tetragonal RuNiSi2 (space group No. 123), (110) facet, 8.2 Å film
functional: SevenNet-l3i5 (machine-learned potential)
surface energy γ: 1.11 J m-2

wurtzite ZnS (space group No. 186), (10-10) facet, 6.6 Å film
functional: r2SCAN
calculated minimum direct band gap: 2.911 eV
experiment: bulk ZnS (2H, P63mc): band gap 3.91 eV (2 K, gap at Gamma)

orthorhombic Au3Ag3Sn2 (space group No. 38), In incorporated on the Au sublattice (site 2 of 2), 1 in 12
functional: PBE
remark: doubtful
average DOS within approximately ±0.4 eV of the Fermi level: 0.327 states/eV per atom

trigonal SnSi5C6 (space group No. 156), neutral H in an interstitial position, 48-atom cell, from the pure elements
functional: WC
remark: doubtful: it includes the strain energy of another functional's geometry
E_f: 1.91 eV

orthorhombic Ta2WCN2 (space group No. 38), (010) facet, 8.8 Å film
functional: vdW-DF
remark: doubtful: it includes the strain energy of another functional's geometry
surface energy γ: 3.39 J m-2

Na2Zn2AsSb (space group P4mm), Li substituting for Zn, 25% Li
functional: PBEsol
c: 7.364 Å
mean dopant-site bond length (CN = 4): 2.670 Å
change in average atomic volume: -0.996 %

PdRuIrNiSi8 (space group P2/m)
functional: r2SCAN
formation energy per atom: -0.35 eV atom⁻¹

C54 TiSi2, Hf incorporated on the Ti sublattice, 1 in 12
functional: PBE
remark: doubtful: it includes the strain energy of another functional's geometry
energy of substitution: 0.31 eV

trigonal HfZr2S6 (space group No. 164), (11-20) facet, 7.0 Å film
functional: LDA
nearest-neighbor distance averaged over all atoms: 2.447 Å
slab thickness between the outermost nuclei: 6.499 Å
shortest interatomic distance d_min: 2.404 Å

orthorhombic WReCo2P2 (space group No. 31), (100) facet, 5.7 Å film
functional: PBEsol
E_vac − EF: 5.01 eV

monoclinic Sc5AlN6 (space group No. 12), (100) facet, 13.2 Å film
functional: PBEsol
surface energy γ: 1.22 J m-2

TiTaNbC3 (space group Pm), neutral C vacancy (site 3 of 6), 24-atom cell
functional: PBEsol
mean outward displacement of first-shell atoms from the defect site: 0.065 Å
largest displacement magnitude among host-lattice atoms: 0.081 Å